First-principles data

According to ωB97X-D3(BJ), the transition state for gas-phase abstraction from RuH2(PF3)4 by atomic hydrogen to give RuH(PF3)4 and H2 (on the doublet surface) has a magnitude of ν_imag of 462 cm-1, a total Hirshfeld charge of the reactant 1 fragment of -0.01 e and a net spin population (α − β) on the first reactant moiety of 0.17.

At the r2SCAN level, vacancy-assisted Ag migration in AlTa2C (P63/mmc) (Al-site substitutional–vacancy pair, vacancy also on the Al site) (remark: this method missed its lab check; diffusion in real samples may be far faster) shows an activation energy of diffusion with equilibrium vacancies, referenced to bulk Al of 3.74 eV.

According to r²SCAN+rVV10, polar orthorhombic (Pca21) HfO2 with uncompensated vacancies on 1.56% of the O sites ((001) film at 0% biaxial strain, Hf32O63 cell, uniform polarization reversal with oxygen crossing the cation planes, through Pbcm) has a transition-state cell volume normalized per cation site of 32.06 Å³ and a computed VBM–CBM gap (at the transition state) of 2.53 eV.

At the r²SCAN+rVV10 level, the Ti adatom on freestanding 1L-WSe2 (2H, biaxial strain ε = +4%) (remark: depends on the cell's size; the same atoms are lower as another defect; not checked against measurements) shows a binding energy of the free neutral atom to the sheet (positive if bound) of 2.04 eV.

According to HSE06 on r²SCAN geometries, a Zn atom (bonded to 4 O; 3.55 Å from the defect) at an O vacancy holding one H (charge +1; as H on metal; the missing O was bonded to 2 In and 2 Zn; nearest metals Zn at 2.2 Å, Zn at 2.3 Å, In at 2.3 Å, In at 2.6 Å and In at 3.0 Å) in amorphous In-Zn mixed oxide with a molar In-to-Zn ratio of 2:1 (remark: such values missed their lab check; a learned potential made the glass) has a ⁶⁷Zn quadrupolar coupling constant C_Q of 8.2 MHz.

At the HSE06 level, interstitial H near the interface of SiO2 on Si(111) (9.0 Å into the Si from interface 2, bonded to 2 Si at charge +1, bonded to 1 Si at charge -1) (remark: one site in one model; this method missed its lab check; includes rebonding) shows a ΔQ between the relaxed geometries of charge states +1 and -1 of 5.1 amu^½ Å.

According to r²SCAN + Kubo-Greenwood on PBEsol geometries, aluminum atoms randomly occupying niobium lattice sites in triniobium aluminide (Nb3Al) (Pm-3n) (c = 6.2/100 per lattice site, or 8% relative to Nb sites only, static ions, directional average) has a residual resistivity ρ0 of 76.4 μΩ cm and a residual electrical resistivity normalized by defect concentration of 12 μΩ cm per % of sites.

At the PBEsol on HSE06 geometries level, the point defect Mo_Si in 3C-silicon carbide (3C polytype, charge +1, spin 1/2, about D2d symmetry, nucleus: Mo with 4 C at 1.98 Å, part of the defect and with the most spin) (remark: transition-metal guests' couplings missed their lab check; the orbital term is left out, and may be large) shows a ⁹⁵Mo Fermi contact coupling of 37.5 MHz and an anisotropic ⁹⁵Mo hyperfine constant b (A∥ = a + 2b) of 25.7 MHz.

At the r²SCAN molecular dynamics level, one impact of a neutral 25 eV Ar atom on F/SiO2(101) (α-cristobalite, F coverage 4.9 nm⁻²) (incident at 90° to the surface plane, undeflected path 0.67 Å from F and 1.21 Å from Si, respectively 0.9 Å above and 0.6 Å below the highest host atom, depth positive below that atom, target temperature 0 K) (remark: one trajectory, not a mean) shows a substrate kinetic energy Ek at 54.7 fs of 9.90 eV, a substrate kinetic energy Ek at 102.6 fs of 8.79 eV, a substrate kinetic energy Ek at 122.7 fs of 8.82 eV, a substrate kinetic energy Ek at 141.4 fs of 8.37 eV, a substrate kinetic energy Ek at 177.4 fs of 8.72 eV and a substrate kinetic energy Ek at 219.4 fs of 7.18 eV.

According to r²SCAN with half a core hole, an O atom (neighbours In at 2.05 Å (which has 4 O), In at 2.20 Å (6 O), In at 2.45 Å (6 O), In at 2.49 Å (6 O); 2.19 Å from the defect) at an O vacancy (charge +2; the missing O was bonded to 2 In and 2 Zn; nearest metals In at 2.2 Å, Zn at 2.2 Å, In at 2.3 Å, Zn at 2.8 Å and Zn at 3.4 Å) in amorphous In-Zn mixed oxide with a molar In-to-Zn ratio of 1:2 (remark: such values missed their lab check; a learned potential made the glass) has an O K-edge onset energy relative to that of the same atom in the defect-free cell of -0.84 eV and a change in oxygen K-edge X-ray absorption centroid energy from that of the same atom without the defect of -0.54 eV.

At the LAK on r²SCAN geometries level, an In atom (bonded to 5 O at 2.08 to 2.20 Å) in amorphous mixed oxide of indium, gallium and zinc in the atomic proportions 3:1:1 (quenched sample no. 6, free of defects) (remark: such values missed their lab check, which had only other elements; a learned potential made the glass) shows a nuclear quadrupole interaction constant C_Q(¹¹⁵In) of 161 MHz.

At the r2SCAN level, the Zn_Ga-Mg_Ga associate in monoclinic gallia (ground-state structure at each charge state q) (remark: the spin is unsure; not checked against measurements) shows a relaxation volume in charge state 0 of 7.0 Å³.

According to harmonic transition-state theory on optB88-vdW//rev-vdW-DF2, the reaction Si2H6* → SiH3SiH2* + H* on Mo(321) precovered with 5.4 Si per nm² (1.11 nm² cell) (remark: the same calculation in rev-vdW-DF2 missed its lab check on clean surfaces' barriers; an adsorbate has partly split; it may split as it lands) has a log10 kf(200 °C) in s⁻¹ of 11.6, a log10 kf(300 °C) in s⁻¹ of 11.9 and a log10 kf(400 °C) in s⁻¹ of 12.1.

According to r²SCAN-D4/SMD//B3LYP-D4 with no outer waters, the aqueous conversion of [Ta(HPO4)(H2PO4)(OH)3]⁻ (distorted octahedral, singlet, ligand bound by 3 phosphoryl O, protonated at phosphoryl O ×3) to [Ta(H2PO4)2(OH)4]⁻ (octahedral, singlet, ligand bound by 2 phosphoryl O, protonated at phosphoryl O ×4) (balanced by liquid water; ligand, in any protonation state: phosphate) (remark: not checked against measurements) has a standard free energy change ΔG° at 25 °C of 9.5 kJ mol⁻¹.

According to LDA on r²SCAN+rVV10 geometries, a polar Pca2_1 HfO2(111) slab between the (0001) faces of two ruthenium electrodes shorted together (6 cation planes thick, hcp Ru strained to fit the film, abrupt single-domain model, polarization counted from cubic fluorite, with 1/2 O removed and 1/2 F added for each outermost cation at its top interface, polarized away from the top interface) (remark: not checked against measurements) has a top-interface CBO shift from the stoichiometric-interface value of -0.24 eV.

At the LDA level, a bilayer of HfSSe (Se-Hf-S from the bottom) on GaSe sliding from AbbA BcA to AbbA CaB stacking (stacking written from the bottom layer up, anion sites capitalized, lattice mismatch fully accommodated by strain) (remark: not checked against measurements) shows a peak interlayer shear stress (out of AbbA BcA stacking) of 418 MPa.

At the r²SCAN+rVV10//rev-vdW-DF2 level, the reaction Ru(EtCp)(dmpd)* → Ru(dmpd)* + (EtCp)* on Ru(10-15) precovered with 1.2 (EtCp) per nm² (1.69 nm² cell, dmpd: 2,4-dimethylpentadienyl) (remark: the same calculation in rev-vdW-DF2 missed its lab check on clean surfaces' barriers; the barrier may be far too high, as the path may not begin at the reactant's lowest pose; the saddle is mainly another motion than the bond's breaking; the clean surface's value is doubtful; it binds differently on the clean surface) shows a ΔEa,app (covered − clean), with gas-phase reference states of 1.58 eV.

According to r²SCAN ΔSCF on r²SCAN+rVV10 geometries, a C atom (bonded to 3 H and O) of intact adsorbed MeOH on chlorinated m-HfO2(-111) with 2.3 terminal Cl per nm² plus 6.9 bridging Cl per nm² (adsorption density 0.76 nm⁻²) (remark: its lab check passed, but had no case like this) has a C 1s binding energy (referenced to the vacuum level of the adsorbate-free surface, calibrated to one measured line) of 292.33 eV.

According to DD-PBE0, interstitial O in amorphous In-Ga-Zn oxide (In:Ga:Zn = 4:2:3) (at a site where it rests at charge 0 as a peroxide ion, with O bonded to In at 2.14 Å, In at 2.25 Å, In at 2.34 Å, and O bonded to In at 2.15 Å) (remark: a learned potential made the glass; not checked against measurements, and a related check on crystals missed; a single hole may be bound too weakly; one site in one model; includes a lasting rearrangement of the glass) has a charge-state transition level (-/2-) under the CBM of 1.40 eV and a charge-state transition level (-/2-) referenced to the VBM of 1.66 eV.

According to DD-PBE0, one Cl atom replacing one O atom in amorphous In-Ga-Zn oxide (In:Ga:Zn atomic ratio 10:1:1) (O site, originally CN = 3 with r(O–In) = 2.01, 2.12, 2.14 Å, EC − EF = 0, w.r.t. ½Cl2 and ½O2) (remark: a learned potential made the glass; not checked against measurements; one site in one model; includes a lasting rearrangement of the glass) has a defect formation energy, q = +1 of 1.19 eV.

According to r²SCAN+rVV10, a wurtzite AlN(0001) capacitor with short-circuited Pd(001) electrodes (ferroelectric: 8 cation layers, single domain, electrodes: FCC Pd strained to the ferroelectric, interfaces: abrupt) (remark: the same calculation in HSE06 missed its lab check) has an electron Schottky barrier height with polarization pointing away from the interface of 3.62 eV, a conduction-band offset from the electrode Fermi level (P toward the interface) of 3.15 eV, a hole barrier Φh at the interface with negative bound polarization charge of 1.29 eV and an EF − EV at the interface that the polarisation points towards of 1.76 eV.

According to r2SCAN, the point defect P_Se in ordered Mg0.125Zn0.875Se (F-43m) (ordered alloy, 16e, local environment 3Zn+1Mg, average bond 2.47 Å) has a number of unpaired electrons in the 0 charge state of 1 and a number of unpaired electrons in the -1 charge state of 0.0.

According to HSE06 on r²SCAN geometries, GaSb (F-43m) (in tension along [111], other stresses relaxed) (remark: past the first instability in r2SCAN; on a coarse k-mesh that may miss the band edges) has a band gap at the r2SCAN maximum stress of 0.00 eV.

At the HSE06 level, the point defect Nb_Si in zinc-blende Si0.5Ge0.5 (F-43m) (an ordered alloy, charge -1, spin 1, about Td symmetry, nucleus: Nb with 4 Ge at 2.53 Å, part of the defect and with the most spin) shows a N↑ − N↓ in the atom's Voronoi cell of 1.610 electrons, an integrated s spin density inside the atomic PAW sphere of 0.016 electrons, a p-orbital spin population in the atom's PAW sphere of 0.005 electrons and a d-orbital spin population in the atom's PAW sphere of 1.267 electrons.